| compound | symmetry | system | method | remark | result |
|---|---|---|---|---|---|
| cyclo[CH₂CH₂CH₂CHCH]* → cyclo[CH₂CH₂CHCHCH]* + H* on Rh(211) | - | - | RPBE//rev-vdW-DF2 | - | forward activation barrier from the adsorbed reactant 0.34 eV; energy of the activated complex relative to the reactant in the gas phase -0.37 eV |
| amorphous In-Ga-Zn oxide (In:Ga:Zn = 1:1:4) | - | In atom (with a share of the trapped electrons; neighbours O at 2.21, 2.26, 2.31 and 2.65 Å; nearest metal Zn at 2.97 Å; 2.1 Å from the defect) at an O vacancy holding one H (charge -1; as H on metal; the missing O was bonded to 1 In, 1 Ga and 1 Zn; nearest metals Ga at 2.0 Å, In at 2.1 Å, Zn at 2.4 Å, In at 3.2 Å and Zn at 3.5 Å) | r2SCAN ΔSCF | not checked against measurements; a learned potential made the glass; it may ionize in a larger cell; metals trap two of the electrons, and in HSE06 such forms are almost never as stable as charge +1; without the cell's charged background, about 0.2 eV higher per unit of positive charge | core-electron binding energy shift ΔCEBE of In 3d from the In mean in the defect-free film -0.98 eV |
| an isolated pair of neutral P and Sr atoms | - | lowest electronic state found | scalar-relativistic r2SCAN | - | E(next) − E(lowest) for the electron configurations found at R = 1.2 Å 0.54 eV; E(next) − E(lowest) for the electron configurations found at R = 2.2 Å 0.43 eV; E(next) − E(lowest) for the electron configurations found at R = 2.4 Å 0.14 eV |
| tetragonal germania | - | In-on-Ge substitution (In_Ge), charge state -1, free-carrier scattering neglected, defect concentration 1 × 10²⁰ cm⁻³, directionally averaged | HSE06 (partly with r2SCAN force constants) + T-matrix and Boltzmann transport | the same calculation in r2SCAN missed its lab check on dopants that give free carriers; the defect's scattering is probably a little low | decrease in the lattice contribution to the thermal conductivity at 300 K 21 %; increase in thermal resistivity at 300 K 5.0 m K/kW |
| zinc-blende AlAs | F-43m | C on As's site next to O on As's site, in its lowest form at each charge | DFT (r2SCAN) | not checked against measurements | defect relaxation volume for q = 0 -47.7 Å3; minimum dE_f/dε over defect orientations for biaxial tensile strain in the (001) plane, charge state 0 196 meV/%; max. slope of formation energy vs. (001) biaxial tensile strain across orientational variants of the defect, charge 0 257 meV/%; strain derivative of the defect formation energy for uniaxial stress along [110] (tensile strain positive), charge state 0, minimum over defect orientations 35 meV/%; strain derivative of the defect formation energy for uniaxial stress along [110] (tensile strain positive), charge state 0, maximum over defect orientations 168 meV/% |
| C₂H₆ on β-Si₃N₄(0001) with 6.0 F and 6.0 NH per nm² | - | molecularly adsorbed at 0.67 per nm² | ωB97M-V//r2SCAN+rVV10 | not checked against measurements | adsorption energy (negative if bound) -0.30 eV |
| AlN | P63mc | cleavage through a sheet of Mg on Al sites in the (10-10) plane, wurtzite structure, 1.62 Mg per nm² or 1 per 4 primitive cells of the plane, neutral cell, cut between atomic planes 1.79 Å apart, with Al and N outermost on both sides | DFT (r2SCAN) | - | maximum local magnetic moment at large rigid separation 0.55 Bohr magnetons |
| amorphous multicomponent oxide with In, Ga and Zn cations in a mole ratio of 1:1:2 | - | In atom (bonded to 5 O and 1 H; to 6 O without the defect; 1.99 Å from the defect) at an O vacancy holding one H (charge +1; as H on metal; the missing O was bonded to 2 In and 2 Zn; nearest metals Zn at 1.8 Å, In at 2.1 Å, In at 2.3 Å, Zn at 2.5 Å and In at 3.1 Å) | DFT (r2SCAN) | not checked against measurements; a learned potential made the glass; without the cell's charged background, about 0.2 eV higher per unit of positive charge; with the core hole its sign may differ | initial-state In 1s core-level binding energy shift relative to the In average in the defect-free film 0.35 eV; change in the atom's initial-state In 1s binding energy on introducing the defect 0.23 eV |